DFT results

| Compound | Case | Method | Remark | Ru 3d5/2 BE (vs. EF, one-point calibration to experiment) [eV] | XPS chemical shift of Ru 3d5/2 from the substrate component [eV] |
|---|---|---|---|---|---|
| O(2×2)/Ru(0001) surface with hcp-site O at 1/4 ML coverage | surface Ru atom (bonded to 9 Ru, and to S of the adsorbate; 1.2 Å below the adsorbate-free surface's top heavy atom) beside intact adsorbed MeSH, coverage 0.99 × 10¹⁴ cm⁻² | RPBE ΔSCF on r²SCAN+rVV10 geometries | its lab check passed, but had no case like this | 279.68 | -0.31 |